| formula | case | functional | remark | result |
|---|---|---|---|---|
| α-quartz O2Si | F–Ge complex (F_O–Ge_Si), charge 0, spin 1/2, about C1 symmetry, nucleus: Si with 4 O at 1.60 to 1.61 Å, 3.17 Å from the atom with the most spin | HSE06 | the isotropic part lacks core polarization | weakest principal silicon-29 hyperfine coupling -4.87 MHz; middle principal silicon-29 HFC value by magnitude -5.38 MHz; ²⁹Si principal hyperfine coupling constant of largest magnitude -9.08 MHz |
| Mn–Rb pair (neutral atoms, isolated) | zero of energy at infinitely separated atoms, lowest electronic state obtained | scalar-relativistic CCSD(T) | not checked against measurements | E_int at R = 1.4 Å 23.62 eV; E_int at R = 1.8 Å 6.439 eV; E_int at R = 2.6 Å 1.385 eV; E_int at R = 2.8 Å 0.811 eV; E_int at R = 3 Å 0.423 eV; E_int at R = 3.25 Å 0.131 eV |
| gaseous 2,4-dimethyl-1,3-pentadiene (Hdmpd) | C atom (bonded to 3 C; the higher in binding energy of 2 such), free molecule | r²SCAN+rVV10 | - | smallest bonded C–C distance 1.34 Å; largest bonded C–C distance 1.50 Å |
| gaseous GeOF | name: fluorooxogermanium | ωB97M-V//ωB97X-D3(BJ) | spin-contaminated | cation relaxation energy (E_relaxed − E_neutral geometry) -0.89 eV |
| gas-phase dissociative electron attachment e⁻ + ZnH(SMe) → Zn(SMe)⁻ + H | - | r²SCAN-D4//ωB97X-D3(BJ) | not checked against measurements | 0 K thermochemical limit for the reaction 1.69 eV |
| gas-phase reaction Si2Cl6 + NH3 → Si(SiCl3)Cl2(NH2) + HCl | - | PBE0-D3(BJ) | - | absolute wavenumber of the transition state's imaginary normal mode 120 cm⁻¹; transition-state N-H bond length (bond being broken) 1.171 Å; transition-state Si-Cl bond length (bond being broken) 3.149 Å; TS Cl-H bond distance (bond being made) 1.663 Å; TS Si-N bond distance (bond being made) 1.812 Å |
| monoclinic (P21/c) ZrO2 with Y on 6.25% of the cation sites, Si on 3.12% of the cation sites and compensating vacancies on 1.56% of the O sites | stress-free, one quasi-random Zr29Y2SiO63 cell | LDA | not checked against measurements | pseudocubic short-axis length 5.107 Å; median of the three pseudocubic lattice parameters 5.168 Å; longest pseudocubic lattice parameter 5.278 Å |
| calcium interstitial in amorphous Si4O5N2 | q = 0, cell-to-cell mean | r2SCAN | a learned potential made the glass | Bader net charge qB of Ca at the initial site of the migration path 1.65 e; initial-state total magnetic moment for migration 0 Bohr magnetons; nearest-neighbour distance of Ca in the initial state of migration 2.28 Å; strain energy of the glass in the initial state of migration 5.22 eV |
| monolayer MoS2 on a polar monolayer of CuInP2S6 | 2×2 on 1×1 cells, the polar layer strained to fit, as the polar layer's dipole switches from away from MoS2 to toward it | optB86b-vdW | not checked against measurements | ΔE/A -1.57 meV/Å²; electrostatic potential step change, top minus bottom vacuum 0.827 V; change in ΔEV (EV of MoS2 minus EV of the polar layer) -0.371 eV; variation of the conduction band offset (CBO), taken as MoS2 minus the polar layer -0.451 eV; change in the mean on-site electrostatic potential of MoS2 referenced to that of the polar layer 0.399 V |
| Br–Ir pair (neutral atoms, isolated) | zero of energy at infinitely separated atoms, lowest electronic state obtained | scalar-relativistic ωB97M-V | not checked against measurements | E_int at R = 0.8 Å 563.0 eV; E_int at R = 0.9 Å 347.2 eV; E_int at R = 1 Å 216.5 eV |
| 4H-CSi | As–H complex (As_Si–H_i), 4H polytype, charge 0, on the Si site with 4 C at 1.88 to 1.89 Å, atom: C with 3 Si at 1.88 to 1.91 Å and 1 As at 1.93 Å, 1.9 Å from the defect | r2SCAN | - | net Bader charge on C in the ground state -2.24 e; C Bader charge variation ΔQ with respect to the perfect lattice 0.49 e |
| gaseous LaMeCl2 | name: dichloro(methyl)lanthanum | B2GP-PLYP-D3(BJ)//ωB97X-D3(BJ) | not checked against measurements | vertical ionization energy 8.89 eV; ionization energy (adiabatic) 8.01 eV; vertical EA 1.11 eV; AEA 1.19 eV; vertical detachment energy of the anion 1.28 eV |
| gas-phase ion-pair formation e⁻ + MgH(NHMe) → Mg(NHMe)⁺ + H⁻ + e⁻ | - | PBE0-D3(BJ)//ωB97X-D3(BJ) | not checked against measurements | 0 K thermochemical limit for the reaction 9.32 eV |
| the reaction cyclo[C(CHCH2)CHCHCHCHCH]* + O* → cyclo[C(CHCH)CHCHCHCHCH]* + OH* on Mo(111) | - | harmonic transition-state theory on optB88-vdW//rev-vdW-DF2 | the same calculation in rev-vdW-DF2 missed its lab check on barriers | 200 °C forward rate constant per site at unit coverages, log10(k/s⁻¹) 2.7; 300 °C forward rate constant per site at unit coverages, log10(k/s⁻¹) 4.5; 400 °C forward rate constant per site at unit coverages, log10(k/s⁻¹) 5.8; log10 of the reverse reaction rate per site in s⁻¹ at unit coverages and 300 °C 10.0 |
| Si(111), with one Br on each top Si atom | etch step (*Si)2SiBr2 + HBr(g) → (*Si)SiBr3 + *SiH (HBr breaking the Si-Si back bond; once the site has reacted with 1 HBr), 1.15 nm² cell | RPBE//r²SCAN+rVV10 | not checked against measurements; includes the strain of a crowded layer | adsorption energy of the unreacted molecule (negative = exothermic) 0.03 eV |
| Al,Ga-codoped m-ZrO2 (P21/c), 3.12% Al and 3.12% Ga per cation site, compensating V_O on 1.56% of O sites | fully relaxed Zr30AlGaO63 supercell, one special quasi-random structure | LDA | not checked against measurements | pseudocubic short-axis length 5.084 Å; median of the three pseudocubic lattice parameters 5.139 Å; longest pseudocubic lattice parameter 5.249 Å |